First-principles data

| formula | symmetry | case | theory | result |
|---|---|---|---|---|
| InGaN2 | R-3m | +1% uniaxial strain along [0001] | SevenNet-l3i5 (machine-learned potential) | elastic strain energy 1.034 meV per atom; uniaxial tensile stress (negative in compression) 2.910 GPa |
| Pt (platinum) | - | +4.5% uniaxial strain along [110] | GFN1-xTB (tight binding) | elastic strain energy -8.737 meV per atom; uniaxial tensile stress (negative in compression) -2.281 GPa |
| Si<sub>2</sub>GeSn | P-4m2 | -2% biaxial strain in the (001) plane | CHGNet 0.3.0 (machine-learned potential) | elastic strain energy 2.919 meV per atom; avg. in-plane stress (+ = tension) -1.030 GPa |
| Mg<sub>3</sub>NF<sub>3</sub> | Pm-3m | +2.4% biaxial strain in the (111) plane | PBEsol | elastic strain energy 8.846 meV per atom; avg. in-plane stress (+ = tension) 5.777 GPa |
| AuCu3-type YIn<sub>3</sub> | Pm-3m | -4.5% biaxial strain in the (001) plane | PET-OMat-S (machine-learned potential) | elastic strain energy 24.90 meV per atom; avg. in-plane stress (+ = tension) -4.220 GPa |
| ScInN<sub>2</sub> | P4/mmm | +1.8% shear strain between [001] and [110] | r²SCAN | elastic strain energy 1.764 meV per atom; shearing stress 2.537 GPa |
| Cu2O | Pn-3m | +1.5% uniaxial strain along [001] | PET-OMat-S (machine-learned potential) | elastic strain energy -0.213 meV per atom; uniaxial tensile stress (negative in compression) -0.311 GPa |
| ZnO (zinc(II) oxide) | F-43m | -0.75% biaxial strain in the (001) plane | RPBE | elastic strain energy 0.474 meV per atom; avg. in-plane stress (+ = tension) -0.769 GPa |
| 2H-zinc(II) sulfide | - | -1% uniaxial strain along [0001] | Stillinger-Weber (force field) | elastic strain energy 0.421 meV per atom; uniaxial tensile stress (negative in compression) -0.684 GPa |
| LiF (lithium fluoride) | - | -2% biaxial strain in the (111) plane | PBEsol | elastic strain energy 4.613 meV per atom; avg. in-plane stress (+ = tension) -3.844 GPa |
| α-Zr<sub>2</sub>N<sub>2</sub>S | - | +1.5% biaxial strain in the (0001) plane | r²SCAN | elastic strain energy 6.672 meV per atom; avg. in-plane stress (+ = tension) 4.909 GPa |
| GeSSe | P3m1 | -1.5% uniaxial strain along [0001] | r²SCAN+D3(BJ) | elastic strain energy 0.662 meV per atom; uniaxial tensile stress (negative in compression) -0.479 GPa |
| zinc-blende GaSb | F-43m | +1% biaxial strain in the (001) plane | PET-MAD-S 1.6 (machine-learned potential) | elastic strain energy 1.388 meV per atom; avg. in-plane stress (+ = tension) 0.746 GPa |
| GeC (germanium carbide) | R-3m | +2.4% uniaxial strain along [0001], other dimensions held | PBEsol | elastic strain energy 8.536 meV per atom; uniaxial tensile stress (negative in compression) 9.255 GPa |
| stishovite (SiO2) | P42/mnm | +2% uniaxial strain along [100] | RPBE+D3 | elastic strain energy 2.732 meV per atom; uniaxial tensile stress (negative in compression) 5.782 GPa |
| rutile stannic oxide | P4<sub>2</sub>/mnm | +0.75% biaxial strain in the (001) plane | rigid-ion Morse (force field) | elastic strain energy 1.717 meV per atom; avg. in-plane stress (+ = tension) 3.007 GPa |
| B<sub>2</sub>NAs | P-4m2 | +3% uniaxial strain along [110] | GFN1-xTB (tight binding) | elastic strain energy 8.793 meV per atom; uniaxial tensile stress (negative in compression) 9.905 GPa |
| HfSiC<sub>2</sub> | R3m | -1.2% biaxial strain in the (0001) plane | PBEsol | elastic strain energy 4.143 meV per atom; avg. in-plane stress (+ = tension) -4.301 GPa |
| LaSF (lanthanum fluoride sulfide) | P4/nmm | -1.5% biaxial strain in the (001) plane | PET-MAD-S 1.6 (machine-learned potential) | elastic strain energy 4.195 meV per atom; avg. in-plane stress (+ = tension) -2.400 GPa |
| antifluorite sodium telluride | - | +0.8% uniaxial strain along [110] | rev-vdW-DF2 | elastic strain energy 0.088 meV per atom; uniaxial tensile stress (negative in compression) 0.243 GPa |
| NaCl (table salt) | - | -1.5% biaxial strain in the (001) plane | LDA | elastic strain energy 2.397 meV per atom; avg. in-plane stress (+ = tension) -1.330 GPa |
| GaP (gallium(III) phosphide) | - | -1.2% biaxial strain in the (001) plane | PET-OMAD-S (machine-learned potential) | elastic strain energy 2.315 meV per atom; avg. in-plane stress (+ = tension) -1.529 GPa |
| Zn<sub>2</sub>STe | R3m | +2.25% biaxial strain in the (0001) plane, other dimensions held | PBE+D3(BJ) | elastic strain energy 8.798 meV per atom; avg. in-plane stress (+ = tension) 2.835 GPa |
| fcc calcium | Fm-3m | +4.5% shear strain between [001] and [110] | MEAM (force field) | elastic strain energy 2.779 meV per atom; shearing stress 0.455 GPa |